Calculated properties

According to DD-r2SCAN, C on N's site next to a vacancy of B in BN (F-43m) (in its lowest form at each charge) (remark: not checked against measurements) has a P_min (q = 0), lowest principal value of the elastic dipole tensor P_ij (P > 0 for expansion) of -0.1 eV, a second-largest principal component of the elastic dipole tensor for charge state 0 (positive if the defect expands the lattice) of 9.5 eV and a highest principal component of the elastic dipole tensor, P_max (charge state 0, positive for expansion of the host) of 9.5 eV.